Computed values

crystal, space group, case, method, remark, ²⁹Si Fermi contact term [MHz], ²⁹Si anisotropic hyperfine parameter b (with A∥ = a + 2b) [MHz]
3C-SiC, F-43m, "Mg on Si's site, 3C polytype, charge +1, spin 3/2, about Td symmetry, nucleus: Si with 4 C at 1.88 Å, 4.61 Å from the atom with the most spin, mean of 12 alike", DD-PBE0 on HSE06 geometries, the isotropic part lacks core polarization, 0.07, -0.43
diamond cubic Si, Fd-3m, "S on Si's site next to Se on Si's site, charge +1, spin 1/2, about C3v symmetry, nucleus: Si with 3 Si at 2.33 to 2.35 Å and 1 Se at 2.41 Å, 4.77 Å from the atom with the most spin, mean of 3 alike", HSE, probably depends on the cell's size; sensitive to the k-mesh; the isotropic part lacks core polarization, -11.7, -4.50